Simulation summary

We ran HSE06@PBE on a sheet of BeSiCS (two layers, parallel, S over Be) and found that its computed smallest direct gap is 2.477 eV. When a sheet of ScSbTe3 is calculated with HSE, the computed smallest direct gap is 1.414 eV. We ran HSE on a sheet of lead selenide (PbSe) and found that its computed smallest direct gap is 2.740 eV. When a sheet of PtS2 (two layers, parallel, S over a deeper S) is calculated with PBE+D3(BJ), the computed smallest direct gap is 1.229 eV. We ran r²SCAN on a sheet of MoSTe (two layers, turned 180°, S over Mo) (remark: doubtful: the gap is so narrow that the bands may be crossed or inverted) and found that its computed smallest direct gap is 0.458 eV. We ran r²SCAN on a sheet of HfSTe (two layers, parallel, S over a hollow) and found that its computed smallest direct gap is 0.819 eV. When a sheet of SnSSe (parallel bilayer, S-on-Se stacking) is calculated with optB86b-vdW, the computed smallest direct gap is 1.008 eV. We ran RPBE+D3 on a sheet of bismuth telluride (Bi2Te3) (double layer, interlayer rotation 180°, Te at the Bi top site) and found that its computed smallest direct gap is 0.720 eV. We ran PW91 on a sheet of PtSe2 (two layers, turned 180°, Se over a deeper Se) and found that its computed smallest direct gap is 1.056 eV. We ran GGA-PBE on a sheet of platinum oxide (PtO2) (180°-twisted bilayer with O directly above non-interfacial O) and found that its computed smallest direct gap is 2.029 eV. We ran r²SCAN+D3(BJ) on a sheet of InGaSSe (parallel bilayer, Se-on-In stacking) and found that its computed smallest direct gap is 1.715 eV. We ran HSE06@PBE on a sheet of GeBi2Te4 (two layers, parallel, Te over Te) and found that its computed smallest direct gap is 1.356 eV.